Computed values

[LAK on r2SCAN geometries] amorphous InGaZnO₄ quenched at 3 K/ps, O atom (bonded to 2 Ga and 2 Zn at 1.89 to 2.13 Å), defect-free, quenched sample 3 (remark: such values missed their lab check; a learned potential made the glass): ¹⁷O quadrupole coupling C_Q (eQV_zz/h) = 2.39 MHz